Calculated properties

According to r2SCAN+rVV10 with HSE06 band edges, CsF(110) (Fm-3m) on a Ba4Ta2O9(10-10) (P63/m) substrate has a valence-band offset (CsF minus Ba4Ta2O9) of -2.82 eV and a conduction-band offset (CsF minus Ba4Ta2O9) of -1.07 eV. At the r2SCAN+rVV10 with HSE06 band edges level, ZnWO4(010) (P2/c) on a NiWO4(010) (P2/c) substrate shows a valence-band offset (ZnWO4 minus NiWO4) of -0.736 eV and a conduction-band offset (ZnWO4 minus NiWO4) of -0.275 eV. According to r2SCAN+rVV10 with HSE06 band edges, BaSnO3(100) (Pm-3m) on a Rb2HgO2(001) (I4/mmm) substrate has a valence-band offset (BaSnO3 minus Rb2HgO2) of 0.834 eV and a conduction-band offset (BaSnO3 minus Rb2HgO2) of 0.0249 eV. According to r2SCAN+rVV10 with HSE06 band edges, CuGaS2(110) (I-42d) on a CaF2(110) (Fm-3m) substrate has a valence-band offset (CuGaS2 minus CaF2) of 4.75 eV and a conduction-band offset (CuGaS2 minus CaF2) of -2.56 eV. At the r2SCAN+rVV10 with HSE06 band edges level, ZnAl2O4(110) (Fd-3m) on a Bi2Al4O9(100) (Pbam) substrate shows a valence-band offset (ZnAl2O4 minus Bi2Al4O9) of -0.793 eV and a conduction-band offset (ZnAl2O4 minus Bi2Al4O9) of 1.39 eV. According to r2SCAN+rVV10 with HSE06 band edges, BeSe(110) (F-43m) on an OsP2(010) (Pnnm) substrate has a valence-band offset (BeSe minus OsP2) of 0.0117 eV and a conduction-band offset (BeSe minus OsP2) of 1.97 eV. According to r2SCAN+rVV10 with HSE06 band edges, TaVO5(100) (Pnma) on a MoSe2(0001) (P63/mmc) substrate has a valence-band offset (TaVO5 minus MoSe2) of -3.19 eV and a conduction-band offset (TaVO5 minus MoSe2) of -1.09 eV. According to r2SCAN+rVV10 with HSE06 band edges, MgO2H2(0001) (P-3m1) on a Ca2Pt3O8(0001) (R-3m) substrate has a valence-band offset (MgO2H2 minus Ca2Pt3O8) of -1.93 eV and a conduction-band offset (MgO2H2 minus Ca2Pt3O8) of 1.65 eV. At the r2SCAN+rVV10 with HSE06 band edges level, SrSb2O6(11-20) (P-31m) on a SrGeTeO6(11-20) (P312) substrate shows a valence-band offset (SrSb2O6 minus SrGeTeO6) of 0.102 eV and a conduction-band offset (SrSb2O6 minus SrGeTeO6) of -0.290 eV. At the r2SCAN+rVV10 with HSE06 band edges level, Pm-3m BaSnO3(100) on P42/mnm MgSb2O6(001), fit 2 shows a valence-band offset (BaSnO3 minus MgSb2O6) of 0.318 eV and a conduction-band offset (BaSnO3 minus MgSb2O6) of -0.370 eV. According to r2SCAN+rVV10 with HSE06 band edges, Fm-3m CaSe(100) on Immm Li2PdO2(001) has a valence-band offset (CaSe minus Li2PdO2) of 0.747 eV and a conduction-band offset (CaSe minus Li2PdO2) of 0.347 eV. At the r2SCAN+rVV10 with HSE06 band edges level, CdSe(110) (F-43m) on a Te(10-10) (P3121) substrate, lattice match 2 shows a valence-band offset (CdSe minus Te) of -1.27 eV and a conduction-band offset (CdSe minus Te) of -0.295 eV. At the r2SCAN+rVV10 with HSE06 band edges level, CdSe(10-10) (P63mc) on a PrBr3(11-20) (P63/m) substrate (remark: 4f levels left out) shows a valence-band offset (CdSe minus PrBr3) of 1.45 eV and a conduction-band offset (CdSe minus PrBr3) of -1.40 eV. According to r2SCAN+rVV10 with HSE06 band edges, InSe(0001) (P-6m2) on a BiOI(001) (P4/nmm) substrate has a valence-band offset (InSe minus BiOI) of 1.30 eV and a conduction-band offset (InSe minus BiOI) of 0.388 eV. At the r2SCAN+rVV10 with HSE06 band edges level, BiTaO4(010) (Pnna) on an Al4C3(0001) (R-3m) substrate shows a valence-band offset (BiTaO4 minus Al4C3) of -2.08 eV and a conduction-band offset (BiTaO4 minus Al4C3) of -0.00614 eV. At the r2SCAN+rVV10 with HSE06 band edges level, SrMg2As2(0001) (P-3m1) on a Cu2CdGeS4(010) (Pmn21) substrate shows a valence-band offset (SrMg2As2 minus Cu2CdGeS4) of 1.24 eV and a conduction-band offset (SrMg2As2 minus Cu2CdGeS4) of 1.40 eV.